Formula	Symmetry	Case	Functional	Remark	Result
Cd2ZnS2Te	Imm2	(010) surface, 8.4 Å film	HSE12+SOC	doubtful: it includes the strain energy of another functional's geometry	γ_surf 0.34 J/m^2
Sr2SbBr	I41/amd	(110) surface, 9.2 Å film	HISS+SOC	-	calculated energy band gap 1.47 eV